Simulation summary

ScTaO2Te2 (space group P3m1, no. 156) by PBE+D3(BJ) → D_calc 7.469 g cm⁻³, average distance from each atom to its closest neighbor 2.370 Å, cell parameter a 3.315 Å, cell length c 11.98 Å, average of the 3 shortest interatomic distances from the O site 2.081 Å
dhcp copper by AM05 → density of states within about 0.2 eV of the Fermi energy 0.313 states/eV per atom, average electron speed at the Fermi level 9.646 10⁵ m/s